Computed values

Fe5Sn (space group P-3m1) by r2SCAN meta-GGA → magnetic moment 2.18 Bohr magnetons per atom
monoclinic ZnMnAs (space group P21/m) by r2SCAN meta-GGA → magnetic moment 0.00 Bohr magnetons per atom
tetragonal AlCu16Ba7O16 (space group I-42m) by GGA-PBEsol → magnetic moment 0.00 Bohr magnetons per atom
orthorhombic Au3Ca2 (space group Immm) by r2SCAN meta-GGA → magnetic moment 0.00 Bohr magnetons per atom
monoclinic YSbSe3 (space group P21/m) by r²SCAN+D4 → magnetic moment 0.00 Bohr magnetons per atom
monoclinic Sn2Zn2AsP3 (space group C2) by HSE06 hybrid DFT → magnetic moment 0.00 Bohr magnetons per atom
orthorhombic SnCu2Tl2S4 (space group Ibam) by r2SCAN meta-GGA → magnetic moment 0.00 Bohr magnetons per atom
Be15InSi16As32 (space group I-4) by r2SCAN meta-GGA → magnetic moment 0.00 Bohr magnetons per atom
LaIn5 (space group Cmmm) by r²SCAN+rVV10 → magnetic moment 0.00 Bohr magnetons per atom
rhombohedral Al15Mg2Ba2 (space group R-3m) by r2SCAN meta-GGA → magnetic moment 0.00 Bohr magnetons per atom
cubic PaTlO3 (space group Pm-3m) by HSE06 hybrid DFT → magnetic moment 0.00 Bohr magnetons per atom
triclinic Ir4BiBa5O18 (space group P1) by GGA-PBEsol → magnetic moment 0.00 Bohr magnetons per atom
tetragonal IrPb2O6 (space group P42/mnm) by r2SCAN meta-GGA (remark: the magnetic order is undecided) → magnetic moment 0.12 Bohr magnetons per atom
Tl4Bi (space group R-3m) by r2SCAN meta-GGA → magnetic moment 0.00 Bohr magnetons per atom
tetragonal GaTaRh2 (space group I4/mmm) by r2SCAN meta-GGA → magnetic moment 0.00 Bohr magnetons per atom
In4Te3 (space group Pnnm) by HSEsol → magnetic moment 0.00 Bohr magnetons per atom
Zr4PdCu3 (space group Cm) by r2SCAN meta-GGA → magnetic moment 0.00 Bohr magnetons per atom
orthorhombic In2SrTe2Se2 (space group F222) by r²SCAN+rVV10 → magnetic moment 0.00 Bohr magnetons per atom
NaCuO (space group I4/mmm) by r2SCAN meta-GGA → magnetic moment 0.00 Bohr magnetons per atom
tetragonal Bi4SnIn4 (space group I4/m) by r²SCAN+rVV10 → magnetic moment 0.00 Bohr magnetons per atom
orthorhombic AlCdSbS (space group Pca21) by r²SCAN+rVV10 → magnetic moment 0.00 Bohr magnetons per atom
rhombohedral BiAsTeSe2 (space group R3m) by HSE06+D3 → magnetic moment 0.00 Bohr magnetons per atom
orthorhombic VHf16Sc7N16 (space group Fmmm) by r2SCAN meta-GGA (remark: the magnetic order is undecided) → magnetic moment 0.00 Bohr magnetons per atom
triclinic LaMnO5As (space group P-1) by r2SCAN meta-GGA → magnetic moment 0.00 Bohr magnetons per atom
tetragonal GaZn2NaTe4 (space group I-42m) by HSE06 hybrid DFT → magnetic moment 0.00 Bohr magnetons per atom
monoclinic Fe3Re7 (space group P21) by r2SCAN meta-GGA → magnetic moment 0.58 Bohr magnetons per atom
cubic Ir2Sr (space group Fd-3m) by r2SCAN meta-GGA → magnetic moment 0.16 Bohr magnetons per atom
rhombohedral Sn4CsS8 (space group R-3m) by r2SCAN meta-GGA → magnetic moment 0.00 Bohr magnetons per atom
orthorhombic Mn5GeSi2 (space group Cmcm) by r²SCAN+rVV10 → magnetic moment 1.78 Bohr magnetons per atom
tetragonal Al2Au2Th (space group P4/nmm) by r2SCAN meta-GGA → magnetic moment 0.00 Bohr magnetons per atom
monoclinic Zr2HfO (space group C2/c) by DFT-LDA → magnetic moment 0.00 Bohr magnetons per atom
tetragonal CuGdLiTe4 (space group P4/nmm) by r²SCAN+rVV10 (remark: the magnetic order is undecided) → magnetic moment 0.00 Bohr magnetons per atom